| formula | case | method | remark | result |
|---|---|---|---|---|
| a-SiO2 with CH3 bonded to surface Si at 4.1 groups/nm² | C atom (in a molecule with no bond to the surface; bonded to 2 H, N and C) of intact adsorbed (3-aminopropyl)triethoxysilane, surface coverage 0.69 nm⁻² | HSE06 ΔSCF on r2SCAN+rVV10 geometries | its lab check passed, but had no case like this; one small patch, and a learned potential made the glass | C 1s XPS binding energy referred to the vacuum level of the surface before adsorption and calibrated to a single measured peak 289.97 eV |
| NH2- and NH-covered beta-phase Si3N4(0001) (6.0 and 6.0 per nm², respectively) | C atom (in CH5InN; bonded to 3 H and In) of the adsorbed product of the step N-InMe2* + NH3 → N-InMe(NH2)* + CH4 (earlier: InMe3 binds at N-H and loses Me as CH4), surface coverage 0.67 nm⁻² | HSE06 ΔSCF on r2SCAN+rVV10 geometries | its lab check passed, but had no case like this; the product may have lower forms | C 1s XPS binding energy referred to the vacuum level of the surface before adsorption and calibrated to a single measured peak 287.78 eV |
| pristine RuAl (110) facet | C atom (bonded to 3 H and C) of intact adsorbed HNEtMe, surface coverage 1.00 nm⁻² | RPBE ΔSCF on r2SCAN+rVV10 geometries | its lab check passed, but had no case like this | C 1s binding energy (referenced to the Fermi level, calibrated to one measured line) 284.89 eV |
| (111) surface of iridium with 25% of its fcc hollows occupied by oxygen in a 2×2 superstructure | C atom (in C6H15O3Si; bonded to 2 H, O and C; C-O 1.42 Å, C-C 1.51 Å; one of 2 alike) of reacted Si(OEt)4 (split into C6H15O3Si (on Ir and O) and C2H5O (on Ir)), surface coverage 0.98 nm⁻² | r2SCAN ΔSCF on r2SCAN+rVV10 geometries | its lab check passed, but had no case like this; other products may be lower | C 1s binding energy (referenced to the Fermi level, calibrated to one measured line) 285.63 eV |
| Ru(0001) with a quarter monolayer of atomic oxygen adsorbed at hcp hollows in a (2×2) arrangement | C atom (bonded to 3 H and C; 2.4 Å above the adsorbate-free surface's top heavy atom) of intact adsorbed C2H6, surface coverage 0.99 nm⁻² | RPBE ΔSCF on r2SCAN+rVV10 geometries | - | C 1s binding energy (referenced to the Fermi level, calibrated to one measured line) 284.44 eV |
| O-covered Mo(110) (0.50 ML, threefold sites, 2×1) | C atom (bonded to 3 H and Al; one of 2 alike) of intact adsorbed AlMe2(OiPr), surface coverage 0.89 nm⁻² | r2SCAN ΔSCF on r2SCAN+rVV10 geometries | its lab check passed, but had no case like this; at best metastable, as a reacted form is lower; the hole is probably overscreened in this small cell | C 1s binding energy (referenced to the Fermi level, calibrated to one measured line) 283.35 eV |
| gaseous N,N'-dimethyl-2,4-pentanediimine (enamine) (Hnacnac) | C atom (bonded to N and 2 C; C-N 1.34 Å, C-C 1.38 to 1.50 Å), free molecule | r2SCAN ΔSCF on r2SCAN+rVV10 geometries | - | C 1s ionization potential (IP, relative to vacuum, aligned to one experimental line) 291.04 eV; shift in C 1s core ionisation energy relative to carbon attached to 4 H in CH4 gas 0.20 eV; C 1s BE shift, initial-state part (reference: C bonded to 4 H in gas-phase CH4) 1.74 eV; screening contribution to the C 1s binding energy shift with respect to C bound to 4 H atoms in gaseous CH4 -1.54 eV |
| adsorbate-free (111) surface of CoSi2 with Si/Co/Si as its top three atomic layers | C atom (in C8H21N2Si; bonded to 2 H, N and C; one of 4 alike) of reacted SiH2(NEt2)2 (split into C8H21N2Si (on Co and Si) and H (on Co)), surface coverage 0.91 nm⁻² | PBEsol ΔSCF on r2SCAN+rVV10 geometries | its lab check passed, but had no case like this; other products may be lower | C 1s binding energy (referenced to the Fermi level, calibrated to one measured line) 285.96 eV |
| Si(111) with a full monolayer of CH3 in on-top sites | surface C atom (bonded to 3 H and Si; level with the surface's top heavy atom; one of 9 alike) | HSE06 ΔSCF on r2SCAN+rVV10 geometries | - | C 1s ionization potential (IP, relative to vacuum, aligned to one experimental line) 288.10 eV |
| hydroxylated α-Al2O3(0001), with 15.3 bridging OH per nm² | C atom (in C9H17N2Zr; bonded to H, 2 C and Zr; one of 5 alike) of the adsorbed product of the step O-H* + ZrCp(NMe2)3 → O-Zr(C5H5)(NMe2)2* + HNMe2, coverage 0.73 per nm² | HSE06 ΔSCF on r2SCAN+rVV10 geometries | its lab check passed, but had no case like this; the product may have lower forms | C 1s XPS binding energy referred to the vacuum level of the surface before adsorption and calibrated to a single measured peak 288.34 eV |
| gaseous methoxo(methyl)bis(methylcyclopentadienyl)hafnium (Hf(MeCp)2Me(OMe)) | C atom (bonded to H, 2 C and Hf; C-C 1.41 to 1.42 Å, C-Hf 2.53 Å; one of 4 alike), free molecule | PBEsol ΔSCF on r2SCAN+rVV10 geometries | its lab check passed, but lacked some of these elements | C 1s ionization potential (IP, relative to vacuum, aligned to one experimental line) 289.88 eV; shift in C 1s core ionisation energy relative to carbon attached to 4 H in CH4 gas -0.96 eV |
| diamond(100)-(2×1), with one H on each dimer atom | surface C atom (bonded to 4 C; 1.8 Å below the surface's top heavy atom; one of 8 alike) | r2SCAN ΔSCF on r2SCAN+rVV10 geometries | - | C 1s ionization potential (IP, relative to vacuum, aligned to one experimental line) 287.98 eV |
| gaseous (1,3-cyclohexadiene)(methylcyclopentadienyl)iridium (Ir(MeCp)(chd)) | C atom (bonded to H, 2 C and Ir; C-C 1.44 to 1.52 Å, C-Ir 2.13 Å; one of 2 alike), free molecule | PBEsol ΔSCF on r2SCAN+rVV10 geometries | its lab check passed, but lacked some of these elements | C 1s ionization potential (IP, relative to vacuum, aligned to one experimental line) 289.64 eV; shift in C 1s core ionisation energy relative to carbon attached to 4 H in CH4 gas -1.20 eV |
| non-crystalline InGaZnO4 carrying 6.9 OH per nm² of surface | C atom (in C5HF6O2; bonded to O and 2 C; one of 2 alike) of reacted hexafluoroacetylacetone (enol) (split into C5HF6O2 (on Ga) and H (on O)), surface coverage 0.86 nm⁻² | PBEsol ΔSCF on r2SCAN+rVV10 geometries | its lab check passed, but had no case like this; one small patch, and a learned potential made the glass; the surface is metastable, as it has a lower form; other products may be lower; less sure, as electrons probably drifted into a level that the hole pulls down | C 1s XPS binding energy referred to the vacuum level of the surface before adsorption and calibrated to a single measured peak 292.37 eV |
| hydroxylated m-HfO2(-111) with terminal and bridging OH coverages of 2.3 and 2.3 nm⁻² | C atom (in C8H21HfN2O; bonded to 2 H, N and C; one of 4 alike) of the adsorbed product of the step O-Hf(NEt2)3* + H2O → O-Hf(NEt2)2(OH)* + HNEt2 (earlier: Hf(NEt2)4 binds at O-H and loses NEt2 as HNEt2), surface coverage 0.76 nm⁻² | PBEsol ΔSCF on r2SCAN+rVV10 geometries | its lab check passed, but had no case like this; the product may have lower forms | C 1s XPS binding energy referred to the vacuum level of the surface before adsorption and calibrated to a single measured peak 290.72 eV |
| pristine (010) facet of β-phase Ga2O3 | C atom (in C5H7O2; bonded to O and 2 C; one of 2 alike) of reacted acetylacetone (enol) (split into C5H7O2 (on Ga) and H (on O)), surface coverage 0.73 nm⁻² | r2SCAN ΔSCF on r2SCAN+rVV10 geometries | its lab check passed, but had no case like this; the surface is metastable, as it has a lower form; other products may be lower; less sure, as electrons probably drifted into a level that the hole pulls down | C 1s XPS binding energy referred to the vacuum level of the surface before adsorption and calibrated to a single measured peak 293.29 eV |
| pristine NiAl (110) facet | C atom (bonded to H, N and C; one of 2 alike) of intact adsorbed pyridine, surface coverage 1.08 nm⁻² | r2SCAN ΔSCF on r2SCAN+rVV10 geometries | its lab check passed, but had no case like this | C 1s binding energy (referenced to the Fermi level, calibrated to one measured line) 285.33 eV |
| bare W(110) | C atom (bonded to H and 2 C, and to 2 W of the surface) of intact adsorbed hexafluoroacetylacetone (enol), coverage 0.88 per nm² | r2SCAN ΔSCF on r2SCAN+rVV10 geometries | its lab check passed, but had no case like this | C 1s binding energy (referenced to the Fermi level, calibrated to one measured line) 284.49 eV |
| hydroxylated m-ZrO2(-111) slab with 4.5 bridge-bonded OH per nm² of surface | C atom (in C9H24N3Zr; bonded to 3 H and C; one of 3 alike) of the adsorbed product of the step O-H* + Zr(NEtMe)4 → O-Zr(NEtMe)3* + HNEtMe, surface coverage 0.75 nm⁻² | PBEsol ΔSCF on r2SCAN+rVV10 geometries | its lab check passed, but had no case like this; the product may have lower forms | C 1s XPS binding energy referred to the vacuum level of the surface before adsorption and calibrated to a single measured peak 289.23 eV |
| bare NiSi(010), in the setting Pnma, whose b is the shortest axis | C atom (in C8H13Pt; bonded to 3 H and C) of reacted Pt(MeCp)Me3 (split into C8H13Pt (on Si) and CH3 (on Si)), coverage 0.89 per nm² | r2SCAN ΔSCF on r2SCAN+rVV10 geometries | its lab check passed, but had no case like this; the thin slab distorts; the surface is metastable, as it has a lower form; other products may be lower; the hole is probably overscreened in this small cell; a charge-transfer final state, so the main line may lie higher | C 1s binding energy (referenced to the Fermi level, calibrated to one measured line) 285.82 eV |
| clean Co(0001) surface | C atom (in C5H5Mg; bonded to H, 2 C and Mg; one of 5 alike) of reacted MgCp2 (split into C5H5Mg (on Co) and C5H5 (on Co)), surface coverage 1.19 nm⁻² | RPBE ΔSCF on r2SCAN+rVV10 geometries | its lab check passed, but had no case like this; other products may be lower; the hole is probably overscreened in this small cell; a charge-transfer final state, so the main line may lie higher | C 1s binding energy (referenced to the Fermi level, calibrated to one measured line) 284.54 eV |
| gaseous triethylgallium (GaEt3) | C atom (bonded to 3 H and C; one of 3 alike), isolated molecule | RPBE ΔSCF on r2SCAN+rVV10 geometries | its lab check passed, but lacked some of these elements | C 1s ionization potential (IP, relative to vacuum, aligned to one experimental line) 290.27 eV; shift in C 1s core ionisation energy relative to carbon attached to 4 H in CH4 gas -0.57 eV |